DFT results

When orthorhombic Mo$_{3}$AlGa$_{2}$Sb$_{3}$ in Fmm2, No. 42 is calculated with DFT (r2SCAN), the lattice constant a is 4.891 Å, the lattice constant b is 14.68 Å, the lattice constant c is 8.602 Å, the density is 8.816 g/cm³, the mean distance to the nearest neighbour is 2.770 Å and the shortest distance from Sb to its first shell of neighbours is 2.755 Å.
When rhombohedral Mg$_{2}$CdZn$_{2}$S$_{5}$ in R3m, No. 160 is calculated with hybrid DFT (HSE06), the lattice constant a is 3.967 Å, the lattice constant c is 48.68 Å, the density is 3.395 g/cm³ and the mean distance to the nearest neighbour is 2.404 Å.
When stannite Cu$_{2}$CdGeSe$_{4}$ in I-42m, No. 121 is calculated with DFT (r2SCAN), the lattice constant a is 5.774 Å, the lattice constant c is 11.08 Å, the density is 5.646 g/cm³ and the mean distance to the nearest neighbour is 2.440 Å. Experimentally, it has a = 5.749, c = 11.056 Å (stannite, 300 K) and a density of 5.45 g/cm³ (α, stannite type).
We ran DFT (r2SCAN) on monoclinic KTlTeSe$_{4}$ in Cm, No. 8 (+1.6% biaxial strain in the (001) plane) and found that its lattice constant a is 10.85 Å, its lattice constant b is 8.663 Å, its lattice constant c is 5.152 Å, its density is 5.235 g/cm³, its mean distance to the nearest neighbour is 2.730 Å and its shortest distance from Tl to its first shell of neighbours is 3.311 Å.
We ran DFT (r2SCAN) on monoclinic CsNaZnS$_{2}$ in C2/c, No. 15 and found that its lattice constant a is 7.696 Å, its lattice constant b is 12.29 Å, its lattice constant c is 6.380 Å, its density is 3.601 g/cm³, its mean distance to the nearest neighbour is 2.664 Å and its β of the conventional cell is 119.2 °.
We ran DFT (r2SCAN) on B19 MoRh and found that its lattice constant a is 4.412 Å, its lattice constant b is 2.738 Å, its lattice constant c is 4.814 Å, its density is 11.36 g/cm³ and its mean distance to the nearest neighbour is 2.703 Å.
When tetragonal BaSb$_{2}$O$_{6}$ in P4/mmm, No. 123 (+1% biaxial strain in the (001) plane) is calculated with DFT (r2SCAN), the lattice constant a is 3.987 Å, the lattice constant c is 8.026 Å, the density is 6.206 g/cm³, the mean distance to the nearest neighbour is 2.063 Å, the shortest distance from Sb to its first shell of neighbours is 1.889 Å and the longest distance from Sb to its first shell of neighbours is 2.124 Å.
When tetragonal RbIF in I4/mmm, No. 139 is calculated with hybrid DFT (HSE06), the lattice constant a is 4.226 Å, the lattice constant c is 21.01 Å, the density is 4.094 g/cm³ and the mean distance to the nearest neighbour is 2.668 Å.